DFT results

| Formula | Symmetry | System | Method | Remark | Formation energy [eV/atom] | lab value |
|---|---|---|---|---|---|---|
| Cu2AlInF8 | Immm, #71 | - | r²SCAN | doubtful: it includes the strain energy of another functional's geometry | -2.47 | - |
| MnP-type WP | - | - | PET-OMat-S (machine-learned potential) | - | -0.36 | - |
| Rh2CoNiAl4 | P4/mmm, #123 | - | r²SCAN+rVV10 | doubtful: it includes the strain energy of another functional's geometry | -0.86 | - |
| Sc2Al5InO12 | R3, #146 | - | PBE | doubtful: it includes the strain energy of another functional's geometry | -2.88 | - |
| Ge2Sb2Se2Te2S | Cm, #8 | - | r²SCAN | doubtful: it includes the strain energy of another functional's geometry | -0.10 | - |
| Sc3Ga2N5 | C2/m, #12 | - | r²SCAN | doubtful: it includes the strain energy of another functional's geometry | -1.33 | - |
| LaIn2Ga4 | Cmm2, #35 | - | LDA | doubtful: it includes the strain energy of another functional's geometry | -0.33 | - |
| KRb3Hg2O4 | Amm2, #38 | - | PBE | - | -1.05 | - |
| wurtzite GaAs | - | - | PBE+D3(BJ) | doubtful: it includes the strain energy of another functional's geometry | -0.31 | GaAs (F-43m): formation enthalpy -71 kJ/mol (298 K) |
| CoCu4 | C2/m, #12 | - | WC | doubtful: it includes the strain energy of another functional's geometry | 0.11 | - |
| Sr2HfTiO6 | Fm-3m, #225 | - | r²SCAN | doubtful: it includes the strain energy of another functional's geometry | -3.52 | - |
| CaZn4Cu | Cmmm, #65 | - | PBEsol | - | -0.23 | - |
| BaCa2NSb | P4/mmm | - | PBE | - | -0.92 | - |
| AlCl3 | C2/m, #12 | - | PBE+D3(BJ) | - | -1.66 | formation enthalpy -704.2 kJ/mol, or -1.825 eV/atom (298.15 K) |
| HfZrSn2O8 | Pmm2, #25 | - | PBEsol | - | -2.41 | - |
| InGaScAlO6 | R3 | - | optB88-vdW | doubtful: it includes the strain energy of another functional's geometry | -2.69 | - |
| PtPdCu2 | C2/m, #12 | - | SevenNet-l3i5 (machine-learned potential) | - | -0.12 | - |
| NbMoN2 | P-6m2, #187 | - | LDA | doubtful: it includes the strain energy of another functional's geometry | -1.02 | - |
| Li4Cd2SiGeO8 | C2, #5 | - | LDA | doubtful: it includes the strain energy of another functional's geometry | -2.19 | - |
| HfTiN2 | P4/mmm, #123 | - | PET-OMat-S (machine-learned potential) | - | -1.78 | - |
| Ga3PAsSb | P3m1, #156 | - | MACE-MPA-0 (machine-learned potential) | - | -0.26 | - |
| Ge2Sb4Se3Te5 | Cm, #8 | - | r²SCAN+rVV10 | doubtful: it includes the strain energy of another functional's geometry | -0.14 | - |
| Mo2GeSi3 | Amm2, #38 | - | PBE | doubtful: it includes the strain energy of another functional's geometry | -0.38 | - |
| CaCuP | P63/mmc | - | PBE | doubtful: it includes the strain energy of another functional's geometry | -0.88 | - |
| IrRuO4 | Cmmm, #65 | - | LAK | - | -1.23 | - |
| Bi4Sb2Te9 | C2/m | sheet, 1 layer | PBE+D3 | doubtful: it includes the strain energy of another functional's geometry | -0.12 | - |
| Ti3SiO8 | Immm, #71 | - | r²SCAN | - | -3.20 | - |
| TiRuNb2O8 | C222, #21 | - | r²SCAN | doubtful: it includes the strain energy of another functional's geometry | -2.53 | - |
| Fe2Co2PtNi7 | Pmm2, #25 | - | AM05 | doubtful: it includes the strain energy of another functional's geometry | -0.05 | - |
| AlSiGeTaO8 | I-4m2, #119 | - | PBE | doubtful: it includes the strain energy of another functional's geometry | -2.40 | - |
| ScInAl4N6 | Cm, #8 | - | LDA | - | -1.47 | - |
| Hf3VN4 | Cmmm, #65 | - | PBE | doubtful: it includes the strain energy of another functional's geometry | -1.55 | - |